Computed values

* HfSnSi2O8 (space group I-4m2), Sb substituting for Sn, 1 in 4: DFT (PBEsol) net spin moment of the cell 0.905 μB, largest spin moment on one atom 0.268 μB
* ZrV₂ (space group I4₁/amd), Hf atom occupying a Zr lattice site, biaxial ε_∥ = -1.2% on (001), 12.5% Hf: DFT (PBEsol) lattice constant a 5.068 Å, lattice constant c 7.425 Å, mean distance from the doped site to its 16 nearest neighbours 3.028 Å, change in volume per atom -0.174 %
* W₂NbVO₈ (space group Cmm2): DFT (PBE) magnetic moment 0.1 μB per atom
* wurtzite H₄NF, C atom occupying a N lattice site, 1-in-6 replacement: DFT-LDA lattice constant a 4.491 Å, lattice constant c 6.937 Å, mean distance from the doped site to its 4 nearest neighbours 1.208 Å, change in volume per atom 5.476 %
* Ni₅CuAl₆ (space group Cmmm), (010) surface plane, thickness t = 18.3 Å: EAM (force field) surface energy 1.2 J/m²
* B11 TiCu, (001) surface plane, thickness t = 5.8 Å: DFT (PBEsol) computed band gap 0.0 eV
* Sn₄P₃ (space group R3̄m): DFT (PBEsol) lattice constant a 3.952 Å, lattice constant c 35.11 Å; vs experimental value: a = 3.968, c = 35.33 Å (hR7)
* In₂GaAs₂Sb (space group Imm2), (010) surface plane, thickness t = 12.9 Å: HSEsol electron affinity 3.9 eV
* BiSbS3 (space group Cm), sheet, 2 layers: PBE+D3(BJ) electron affinity 5.0 eV
* GaSiGe2 (space group P1): optB86b-vdW density of states within about 0.4 eV of the Fermi level 0.370 states/eV per atom
* W₂S₃Se (space group R3m), neutral missing W atom (next to 3 S and 3 Se), 24-atom supercell, referenced to the pure elements: PBE+D3(BJ) formation energy 5.4 eV
* PdInSn (space group P3m1), (112̄0) surface plane, thickness t = 3.4 Å: r2SCAN meta-GGA work function 4.3 eV
* CsRbO₂ (space group Imm2), (100) surface plane, thickness t = 10.5 Å: PBE+D3 electron affinity 1.1 eV
* WCrTe₄ (space group P6̄m2), neutral Te self-interstitial, 24-atom supercell: DFT (PBE) density of states within about 0.4 eV of the Fermi level 0.363 states/eV per atom, net spin moment of the cell 0.000 μB, largest spin moment on one atom 0.000 μB
* ScGaO3 (space group C2/m), (100) surface, 12.5 Å film: DFT-LDA electron affinity 3.4 eV
* CdZn₂Se₃ (space group P3m1), (112̄0) surface plane, thickness t = 6.2 Å: DFT (PBE) computed smallest direct gap 1.695 eV